We ran ωB97M-V/C-PCM//B3LYP-D4 with no outer waters on the equilibrium in water between reactants [MoO(OH)$_4$]⁻ + HF and products [MoOF(OH)$_3$]⁻ + H$_2$O (remark: not checked against measurements, and ωB97M-V/SMD's mean absolute error on binding constants is 8.1 log units) and found that its log10 of the equilibrium constant at 25 °C is 8.4.
We ran r2SCAN+rVV10 on TaCl5 adsorbed on a full inhibitor layer of aniline (bound by aniline → C6H6N* + ½ H2; 5.4 per nm²) on bare copper(111) (supercell area of 1.48 nm²) (remark: not checked against measurements) and found that its molecular adsorption energy (negative if bound) is -0.39 eV.
We ran HSE06 on fluorine in an interstitial position in ZnGaInO$_4$ [#10] (Ga and Zn ordered in rows, charge 0, spin 1/2, about Cs symmetry, nucleus: O with 1 Ga at 1.90 Å and 2 Zn at 1.99 Å, 2.22 Å from the atom with the most spin) and found that its principal ¹⁷O hyperfine value (smallest in size) is 0.64 MHz, its principal ¹⁷O hyperfine value (middle in size) is 0.82 MHz, its principal ¹⁷O hyperfine value (largest in size) is -199 MHz and its core-polarization part of the isotropic ¹⁷O hyperfine coupling is 57.6 MHz.
We ran r2SCAN+rVV10 on a shorted ZrO$_2$ FeCAP (Pca21 phase, (001) orientation) with CoAl(110) on both sides (8 cation planes thick, CsCl-type CoAl strained to fit the film, abrupt single-domain model, polarization counted from cubic fluorite, at the interface that the polarization points away from) (remark: not checked against measurements; the electrode is strained by up to 6.5%) and found that its distance from the film's outermost cations to the electrode's first plane is 2.82 Å, its buckling of the electrode's first plane is 0.77 Å, its Bader charge of the nearer half of the electrode is 4.87 e/nm², its mean Bader charge of the film's outermost O is -1.46 e and its greatest height of the film's O beyond its outermost cations is 1.45 Å.
We ran r2SCAN+rVV10 on the reaction SiMe2Cl2 → SiC2H6* + Cl* + Cl* (in which further bonds part too; SiMe2Cl2 = dichlorodimethylsilane) on bare Ru(0001) (1.01 nm² cell) and found that its Si-Cl distance at the transition state (a bond that the reaction breaks) is 2.18 Å and its lower bound on the transition state's imaginary frequency is 177 cm-1.
We ran r2SCAN-D4//ωB97X-D3(BJ) on the gas-phase ligand exchange SiH3N(CH3)2 + AlH3 → SiH4 + AlH2(N(CH3)2) (remark: not checked against measurements) and found that its activation enthalpy at 298 K (from separated reactants, singlet path) is -57.7 kJ/mol.
When Ge (Fd-3m) with Bi on 1.85% of the Ge sites (8.1×10²⁰ cm⁻³) (periodic array of neutral dopants, at the undoped r2SCAN lattice, no spin-orbit coupling, conduction band edge taken at L) is calculated with LAK on r2SCAN geometries (remark: the same calculation in HSE06 missed its lab check), the calculated change in the band gap (undoped host with as many electrons in jellium) is -0.008 eV.
We ran B2GP-PLYP-D3(BJ)//ωB97X-D3(BJ) on NbO$_2$F → NbO$_2$ + F (gas phase) (remark: not checked against measurements) and found that its bond dissociation energy at 0 K is 6.00 eV.